Calculated properties

Compound; System; Functional; Remark; Result
O-vacancy defect in a-In-Ga-Zn-O of metal composition In:Ga:Zn = 2:1:2 (atomic); N = 161 atoms, sample 7; HISS + transition-state theory with r2SCAN prefactors; "a learned potential made the glass; not checked against measurements"; "log10 of the defect's diffusivity in cm²/s (charge +2, at 100 °C) -23.0; log10 of the defect's diffusivity in cm²/s (charge +2, at 200 °C) -18.1"
hydrogen interstitial (H_i) in a-In-Ga-Sn-O with In:Ga:Sn = 4:1:1; mean over samples; HSE06 + transition-state theory with r2SCAN prefactors; "a learned potential made the glass; the activation energy is too high, to judge by measurements on In-Ga-Zn oxides"; "log10 of the defect's diffusivity in cm²/s (charge +1, at 100 °C) -19.5; log10 of the defect's diffusivity in cm²/s (charge +1, at 200 °C) -15.7; log10 of the defect's diffusivity in cm²/s (charge +1, at 300 °C) -13.2; log10 of the defect's diffusivity in cm²/s (charge +1, at 400 °C) -11.4"
hydrogen interstitial (H_i) in a-In-Sn-Zn-O with In:Sn:Zn = 1:1:1; N = 150 atoms, sample 2; DD-PBE0 + transition-state theory with r2SCAN prefactors; "a learned potential made the glass; the activation energy is too high, to judge by measurements on In-Ga-Zn oxides"; "log10 of the defect's diffusivity in cm²/s (charge +1, at 100 °C) -20.1; log10 of the defect's diffusivity in cm²/s (charge +1, at 200 °C) -16.4; log10 of the defect's diffusivity in cm²/s (charge +1, at 300 °C) -14.0; log10 of the defect's diffusivity in cm²/s (charge +1, at 400 °C) -12.3"
interstitial hydrogen in amorphous SnO2; N = 156 atoms, sample 5; DD-PBE0 + transition-state theory with r2SCAN prefactors; "a learned potential made the glass; the activation energy is too high, to judge by measurements on In-Ga-Zn oxides"; "log10 of the defect's diffusivity in cm²/s (charge +1, at 100 °C) -16.1; log10 of the defect's diffusivity in cm²/s (charge +1, at 200 °C) -13.0; log10 of the defect's diffusivity in cm²/s (charge +1, at 300 °C) -11.0; log10 of the defect's diffusivity in cm²/s (charge +1, at 400 °C) -9.6"
interstitial hydrogen in amorphous indium tin oxide (In:Sn = 5:1); N = 155 atoms, sample 6; r2SCAN + transition-state theory; "a learned potential made the glass; the activation energy is too high, to judge by measurements on In-Ga-Zn oxides"; "log10 of the defect's diffusivity in cm²/s (charge +1, at 100 °C) -16.4; log10 of the defect's diffusivity in cm²/s (charge +1, at 200 °C) -13.2; log10 of the defect's diffusivity in cm²/s (charge +1, at 300 °C) -11.1; log10 of the defect's diffusivity in cm²/s (charge +1, at 400 °C) -9.6"
an O vacancy in amorphous InGaZnO4 of low density (5.24 g/cm³); 168-atom sample no. 6; DD-PBE0 + transition-state theory with r2SCAN prefactors; "a learned potential made the glass; not checked against measurements; corrected for the glass's own relaxation"; "log10 of the defect's diffusivity in cm²/s (charge +2, at 100 °C) -25.9; log10 of the defect's diffusivity in cm²/s (charge +2, at 200 °C) -20.3"